Simulation summary

[r2SCAN+rVV10] silver zirconium bromide Ag₃ZrBr₈ [R3̄m]: layer net moment = 0.98 μB per formula unit, layer thickness between outermost nuclei = 3.18 Å, layer strain when freed = -0.2 %, layer spacing in the crystal = 6.06 Å, shortest contact between layers = 3.82 Å
[r2SCAN+rVV10] PuB₂O₆ [C2]: layer net moment = 2 μB per formula unit, layer thickness between outermost nuclei = 3.46 Å, layer spacing in the crystal = 4.37 Å, shortest contact between layers = 2.68 Å
[r2SCAN+U+rVV10] cobalt tungsten chloride CoW₂Cl₁₀ [Cc]: layer net moment = 1 μB per formula unit, layer thickness between outermost nuclei = 2.90 Å, layer spacing in the crystal = 5.76 Å, shortest contact between layers = 3.51 Å
[r2SCAN+rVV10] hafnium vanadium telluride Hf₃VTe₈ [R3̄m]: layer net moment = 1.92 μB per formula unit, layer thickness between outermost nuclei = 3.60 Å, layer strain when freed = 0.0 %, layer spacing in the crystal = 7.01 Å, shortest contact between layers = 4.10 Å
[r2SCAN+rVV10] sodium silver technetium bromide NaAg₂TcBr₈ [P2/m]: layer net moment = 2 μB per formula unit, layer thickness between outermost nuclei = 3.24 Å, layer strain when freed = 0.0 %, layer spacing in the crystal = 6.01 Å, shortest contact between layers = 3.45 Å
[r2SCAN+rVV10] MnSiTe₃ [R3̄]: layer net moment = 4 μB per formula unit, layer thickness between outermost nuclei = 3.58 Å, layer strain when freed = -0.4 %, layer spacing in the crystal = 6.90 Å, shortest contact between layers = 4.02 Å
[r2SCAN+rVV10] cobalt gallium selenide CoGa₂Se₄ [P3̄m1]: layer net moment = 1 μB per formula unit, layer thickness between outermost nuclei = 9.35 Å, layer strain when freed = 0.0 %, layer spacing in the crystal = 12.63 Å, shortest contact between layers = 3.94 Å
[r2SCAN+rVV10] PdIrSe4 [P2/m]: layer net moment = 0.99 μB per formula unit, layer thickness between outermost nuclei = 2.72 Å, layer spacing in the crystal = 4.97 Å, shortest contact between layers = 2.92 Å
[r2SCAN+rVV10] indium chromium telluride InCrTe₄ [C2/m]: layer net moment = 2.45 μB per formula unit, layer thickness between outermost nuclei = 3.65 Å, layer spacing in the crystal = 5.64 Å, shortest contact between layers = 3.30 Å
[r2SCAN+rVV10] manganese titanium selenide MnTiSe₄ [P2/m]: layer net moment = 3.06 μB per formula unit, layer thickness between outermost nuclei = 3.02 Å, layer strain when freed = -0.4 %, layer spacing in the crystal = 6.02 Å, shortest contact between layers = 3.67 Å
[r2SCAN+rVV10] BaSrPt intermetallic [P3m1]: layer net moment = 0.32 μB per formula unit, layer thickness between outermost nuclei = 3.21 Å, layer strain when freed = 0.5 %, layer spacing in the crystal = 7.28 Å, shortest contact between layers = 4.73 Å
[r2SCAN+rVV10] Sr₂NiCu intermetallic [P6₃/mmc]: layer net moment = 0.55 μB per formula unit, layer thickness between outermost nuclei = 3.84 Å, layer strain when freed = 1.0 %, layer spacing in the crystal = 7.82 Å, shortest contact between layers = 4.54 Å